Computed values

We ran PBEsol on the (11-20) surface plane of CuPt-type GaAs0.5Sb0.5 (4.2 Å film) and found that its IP is 5.06 eV.
When a sheet of WMoSe4 (Pmma) (4 layers) is calculated with PBE+D3(BJ), the IP is 4.88 eV.
When a two-dimensional crystal of ordered SnS1.5Se0.5 (Cm, #8) (2 layers) is calculated with PBEsol+D3(BJ) (remark: doubtful), the IP is 6.47 eV.
We ran PBE+D3(BJ) on a sheet of Li2TeO3 (C2/c) (1 layer) and found that its IP is 5.44 eV.